| compound | space group | case | method | remark | result |
|---|---|---|---|---|---|
| first intermediate in the aqueous cleavage of the Ge-O bond of Ge(OH)2F-OSiH3 (a cluster model of SiGe's oxide) by acid hydrolysis with H3O⁺ | - | 3 further explicit waters, etchant at 1 mol/L, associative path; at this point: adduct | ωB97M-V/SMD//B3LYP-D4 | - | Ge-O WBO (bond to leaving group) 0.73; IAO charge on the central Ge atom 1.80 e; IAO charge q(O) of the leaving atom -0.98 e |
| OH-terminated amorphous Ta2O5 (4.7 OH nm⁻²) | - | reaction [C2H3O2]H* + Hf(NMe2)4 → [C2H3O2]Hf(NMe2)3* + HNMe2 (Hf(NMe2)4 = tetrakis(dimethylamido)hafnium) at a full inhibitor layer of acetic acid (bound by AcOH + OH* → C2H3O2* + H2O; 3.9 per nm²), 1.27 nm² periodic slab, gas held at 10 Pa | transition-state theory on HSE06-D3(BJ)//r2SCAN+rVV10 | not checked against measurements; an upper limit; one patch of a glass that a learned potential made; the slab has a lower form; with estimated vibrations | log10 of the fraction of impinging molecules that react at 250 °C 0.0 |
| monoclinic P21/c ZrO2 with 3.12% cation-site Ba doping and 1.56% of O sites vacant for charge compensation | - | on a (111) polar-phase template at +2% epitaxial strain, in its own energetically favored orientation, one Zr31BaO63 quasirandom configuration | DFT (PBEsol) | not checked against measurements | shortest axis of the pseudocubic unit cell 4.972 angstrom; bpc (apc ≤ bpc ≤ cpc) 5.144 angstrom; max(apc, bpc, cpc) 5.343 angstrom |
| cubic TiN | Fm-3m, cubic | O interstitial, ground-state configuration, O adjacent to 4 Ti and 4 N, O2 gas as the O reservoir | PBEsol on rescaled r2SCAN geometries | not checked against measurements | solution energy without ZPE correction 2.22 eV; E_sol incl. r2SCAN ZPE 2.30 eV |
| TiO2:La,W (rutile, 2 La_Ti + 1 W_Ti in 8 f.u.) | - | minimum-energy configuration among those tried, relaxed to σ = 0, SG P1, ideal rutile axes a ≤ b, one domain, 0 K, constant strain | DFT (PBEsol) | the same calculation in r2SCAN+rVV10 missed its lab check; the rutile cell is partly reconstructed; undoped rutile TiO2 comes out much too soft | large-signal permittivity along b over ±1 MV/cm 30.5; field-induced polarization at 1 MV/cm along the b axis, for the stiffer field polarity 2.61 μC cm⁻²; energy stored per unit volume in a 1 MV/cm field along the stiffer of the ±b directions 1.29 J/cm³; b-axis polarization induced by a 1 MV/cm field of the softer polarity 2.61 μC cm⁻²; stored energy density at 1 MV/cm along the b axis for the softer field polarity 1.30 J/cm³ |
| MoF6* → MoF5* + F* on Mo(110) precovered with 5.3 H/nm² | - | in-plane cell area 1.12 nm² | RPBE//rev-vdW-DF2 | DFT didn't follow the whole path; the saddle is mainly another motion than the bond's breaking; the clean surface's value is doubtful; further bonds break past the saddle; it binds differently on the clean surface | coverage-induced shift of the transition-state energy from its clean-surface value, both relative to the gas phase 0.37 eV |
| dangling bond on an N atom bonded to two Al and one Ga, near SiO2/polar-Al0.25Ga0.75N interfaces | - | 1.0 Å from the SiO2/N-face Al0.25Ga0.75N(000-1) interface (interface 2), on the Al0.25Ga0.75N side | HSE06 hybrid DFT | one site in one model; this method failed its lab check on Si and SiC | (0/-1) charge transition level above the VBM of Al0.25Ga0.75N 1.78 eV |
| gas-phase dissociative ionization e⁻ + PCl2(NEt2) → PCl(NEt2) + Cl⁺ + 2 e⁻ | - | - | PBE0-D3(BJ)//ωB97X-D3(BJ) | not checked against measurements | thermochemical onset at 0 K 16.45 eV |
| InGaZnO4 | P2/m | N on O's site next to a vacancy of O, with its cations ordered, in its lowest form at each charge | HSE06 hybrid DFT | not checked against measurements | lowest principal elastic dipole moment at charge +1 and EF = Ev (positive sign: defect expands the lattice) 1.1 eV; middle eigenvalue of the elastic dipole tensor, charge state +1, EF at the valence band maximum (positive for lattice expansion) 2.1 eV; elastic dipole tensor, max. principal value (q = +1, EF at VBM, > 0 for expansion) 8.5 eV |
| gaseous ZrCl2(SMe) | - | name: dichloro(methanethiolato)zirconium | ωB97M-V//ωB97X-D3(BJ) | not checked against measurements | adiabatic ionization potential 7.25 eV |
| orthorhombic RhSi | Pnma, orthorhombic | complex of one Rh atom on an Si site and one Si vacancy | RPBE + transition-state theory with r2SCAN vibrations | the same calculation in r2SCAN missed its lab check on diffusion in compounds; a lower path may exist | base-10 logarithm of the c-axis defect diffusivity in cm²/s at 300 °C -14.6 |
| bare Rh(111) slab | - | Hf atom (bonded to 3 N and 5 C) of intact adsorbed HfCp(NMe2)3, surface concentration Γ = 1.01 nm⁻² | r2SCAN on r2SCAN+rVV10 geometries | - | Bader charge on Hf in the ground state 2.18 e; Hf Bader charge (core-hole state, incl. hole charge) 1.94 e; adsorbate Bader electron gain in the core-hole state (overstates charge transfer) 0.98 |